Calculated properties

DFT-r2SCAN predicts that Zr3NiRh2Al3 (P-62m, no. 189) has a plasma frequency of 3.32 eV, a rms Fermi velocity of 3.73 ×10⁵ m/s, a resistivity times mean free path of 18.9 ×10⁻¹⁶ Ω m², a lowest plasma frequency of 1.85 eV, a highest plasma frequency of 5.13 eV and a resistivity times mean free path along best axis of 8.28 ×10⁻¹⁶ Ω m². r²SCAN+rVV10 predicts that BaAg5Se4 (Immm, no. 71) has a plasma frequency of 2.33 eV, a rms Fermi velocity of 3.53 ×10⁵ m/s, a resistivity times mean free path of 35.0 ×10⁻¹⁶ Ω m², a lowest plasma frequency of 0.62 eV, a highest plasma frequency of 3.01 eV and a resistivity times mean free path along best axis of 22.5 ×10⁻¹⁶ Ω m².